Simulation summary

Calculations on a surface Al atom (bonded to 3 N, and to N of the adsorbate; 1.6 Å below the adsorbate-free surface's top heavy atom; one of 2 alike) beside intact adsorbed Hf(NMe2)4 on AlN(0001), with three F for every four top Al atoms (coverage 1.00 per nm²) with PBEsol ΔSCF on r2SCAN+rVV10 geometries (remark: its lab check passed, but had no case like this; the slab has an unscreened polarization field; partly dissociated, with a bond stretched by over 18%; the slab's own field lowers the top's lines by roughly 0.55 eV against the substrate's; its calibration, in a metal, may not carry over; a bond of the surface opens) yield an Al 2p3/2 binding energy (referenced to the vacuum level of the adsorbate-free surface, calibrated to one measured line) of 79.91 eV.
Calculations on an Al atom (in AlCl2; bonded to 2 Cl, and to 2 O of the surface) of the adsorbed product of the step O-H* + AlCl3 → O-AlCl2* + HCl on Ge(100)-2×1 surface saturated with H–Ge–Ge–OH dimers, all oriented the same way within a row (surface coverage 0.78 nm⁻²) with r2SCAN ΔSCF on r2SCAN+rVV10 geometries (remark: its lab check passed, but had no case like this; its calibration, in a metal, may not carry over; the product may have lower forms) yield an Al 2p3/2 binding energy (referenced to the vacuum level of the adsorbate-free surface, calibrated to one measured line) of 79.05 eV.
Calculations on a surface Al atom (bonded to 3 O, H and Cl; 1.9 Å below the adsorbate-free surface's top heavy atom) beside the adsorbed product of the step O-H* + SiH2(NEt2)2 → O-SiH2(NEt2)* + HNEt2 on chlorinated α-Al$_{2}$O$_{3}$(0001) slab with a terminal Cl density of 5.1 nm⁻² and a bridging OH density of 5.1 nm⁻² (surface coverage 0.73 nm⁻²) with PBEsol ΔSCF on r2SCAN+rVV10 geometries (remark: its lab check passed, but had no case like this; its calibration, in a metal, may not carry over; the product may have lower forms) yield an Al 2p3/2 binding energy (referenced to the vacuum level of the adsorbate-free surface, calibrated to one measured line) of 81.08 eV.
Calculations on an Al atom (in CH3Al; bonded to C, and to 3 Rh of the surface) of the adsorbed product of the step AlMe2* → AlMe* + Me* (earlier: AlMe3 monomer dissociates at its bond to Me) on bare Rh(111) (coverage 1.01 per nm²) with PBEsol ΔSCF on r2SCAN+rVV10 geometries (remark: its lab check passed, but had no case like this; its calibration, in a metal, may not carry over; the product may have lower forms) yield an E$_{B}$(Al 2p3/2) (E$_{F}$ = 0, calibrated to one experimental line) of 72.24 eV.
With r2SCAN ΔSCF on r2SCAN+rVV10 geometries, we obtain for an Al atom (bonded to 3 C, and to F of the surface) of intact adsorbed AlEt3 on Si(100)-(2×1), with one F on each dimer atom (coverage 0.85 per nm²) (remark: its lab check passed, but had no case like this; its calibration, in a metal, may not carry over; at best metastable, as a reacted form is lower) an Al 2p3/2 binding energy (referenced to the vacuum level of the adsorbate-free surface, calibrated to one measured line) of 77.78 eV.
Calculations on an Al atom (in C4H10AlO; bonded to O and C, and to 2 O of the surface) of reacted AlMe2(OiPr) (split into C4H10AlO (on Hf and O) and CH3 (on Hf)) on pristine (001) facet of m-HfO$_{2}$ (surface coverage 0.95 nm⁻²) with PBEsol ΔSCF on r2SCAN+rVV10 geometries (remark: its lab check passed, but had no case like this; the surface is metastable, as it has a lower form; its calibration, in a metal, may not carry over; other products may be lower) yield an Al 2p3/2 binding energy (referenced to the vacuum level of the adsorbate-free surface, calibrated to one measured line) of 79.08 eV.
Calculations on an Al atom (bonded to O and 2 C, and to O of the surface) of intact adsorbed AlMe2(OiPr) on bare, unpassivated (101) surface of the anatase polymorph of TiO$_{2}$ (surface coverage 0.86 nm⁻²) with r2SCAN ΔSCF on r2SCAN+rVV10 geometries (remark: its lab check passed, but had no case like this; its calibration, in a metal, may not carry over) yield an Al 2p3/2 binding energy (referenced to the vacuum level of the adsorbate-free surface, calibrated to one measured line) of 78.42 eV.
Calculations on an Al atom (in C2H6Al; bonded to 2 C, and to 3 O of the surface) of the adsorbed product of the step O-H* + AlMe3 → O-AlMe2* + CH4 on hydroxylated (010) face of beta-Ga$_{2}$O$_{3}$ bearing 5.8 terminal and 5.8 bridging OH groups per square nanometer (surface coverage 0.73 nm⁻²) with HSE06 ΔSCF on r2SCAN+rVV10 geometries (remark: its lab check passed, but had no case like this; its calibration, in a metal, may not carry over; the product may have lower forms) yield an Al 2p3/2 binding energy (referenced to the vacuum level of the adsorbate-free surface, calibrated to one measured line) of 77.64 eV.
With PBEsol ΔSCF on r2SCAN+rVV10 geometries, we obtain for an Al atom (bonded to 3 C, and to O of the surface) of intact adsorbed AlEt3 on β-Si$_{3}$N$_{4}$ (0001) with surface densities of 6.0 nm⁻² for OH and 6.0 nm⁻² for NH (surface coverage 0.67 nm⁻²) (remark: its lab check passed, but had no case like this; the surface is metastable, as it has a lower form; its calibration, in a metal, may not carry over) an Al 2p3/2 binding energy (referenced to the vacuum level of the adsorbate-free surface, calibrated to one measured line) of 77.43 eV.
Calculations on a surface Al atom (bonded to 6 Al, and to Cl of the adsorbate; 0.3 Å above the adsorbate-free surface's top heavy atom) beside the adsorbed product of the step TiCl4 → TiCl3* + Cl* on clean Al(111) (surface coverage 0.91 nm⁻²) with r2SCAN ΔSCF on r2SCAN+rVV10 geometries (remark: its lab check passed, but had no case like this; the product may have lower forms) yield an E$_{B}$(Al 2p3/2) (E$_{F}$ = 0, calibrated to one experimental line) of 73.06 eV, an Al 2p3/2 relative binding energy (substrate line set to zero) of 0.41 eV, an initial-state contribution to the Al 2p3/2 core-level shift relative to the substrate peak of 0.31 eV and a final-state contribution to the Al 2p3/2 core-level shift relative to the substrate peak of 0.10 eV.
Calculations on an Al atom (in C4H10AlO3; bonded to O and C, and to 2 O of the surface) of the adsorbed product of the step O-AlEt2* + O3 → O-AlEt(OOOEt)* (earlier: AlEt3 monomer binds at O-H and loses Et as C2H6) on α-cristobalite SiO$_{2}$(101) surface with 4.9 single silanol groups per nm² (surface coverage 0.61 nm⁻²) with r2SCAN ΔSCF on r2SCAN+rVV10 geometries (remark: its lab check passed, but had no case like this; its calibration, in a metal, may not carry over; the product may have lower forms) yield an Al 2p3/2 binding energy (referenced to the vacuum level of the adsorbate-free surface, calibrated to one measured line) of 79.43 eV.
With PBEsol ΔSCF on r2SCAN+rVV10 geometries, we obtain for an Al atom (in CH3Al; bonded to C, and to 4 Mo of the surface) of reacted AlMeCl2 (split into CH3Al (on Mo) and 2 × Cl (on Mo)) on bare Mo(110) (coverage 0.89 per nm²) (remark: its lab check passed, but had no case like this; its calibration, in a metal, may not carry over; other products may be lower) an E$_{B}$(Al 2p3/2) (E$_{F}$ = 0, calibrated to one experimental line) of 72.09 eV.
With RPBE ΔSCF on r2SCAN+rVV10 geometries, we obtain for an Al atom (in C5H12AlO; bonded to O and 2 C, and to 2 Ta of the surface) of reacted AlMe2(OiPr) (split into C5H12AlO (on Ta) and H (on Ta)) on bare Ta(110) (coverage 0.81 per nm²) (remark: its lab check passed, but had no case like this; its calibration, in a metal, may not carry over; other products may be lower) an E$_{B}$(Al 2p3/2) (E$_{F}$ = 0, calibrated to one experimental line) of 72.90 eV.
With RPBE ΔSCF on r2SCAN+rVV10 geometries, we obtain for an Al atom (bonded to C and 2 Cl, and to Ru of the surface) of intact adsorbed AlMeCl2 on Ru(0001), with a full layer of H in fcc hollows (coverage 0.99 per nm²) (remark: its lab check passed, but had no case like this; its calibration, in a metal, may not carry over) an E$_{B}$(Al 2p3/2) (E$_{F}$ = 0, calibrated to one experimental line) of 73.20 eV.
Calculations on an Al atom (bonded to C and Cl, and to 3 Co of the surface) of intact adsorbed AlMe2Cl on bare Co(0001) (coverage 1.19 per nm²) with RPBE ΔSCF on r2SCAN+rVV10 geometries (remark: its lab check passed, but had no case like this; partly dissociated, with a bond stretched by over 18%; its calibration, in a metal, may not carry over; at best metastable, as a reacted form is lower) yield an E$_{B}$(Al 2p3/2) (E$_{F}$ = 0, calibrated to one experimental line) of 73.14 eV.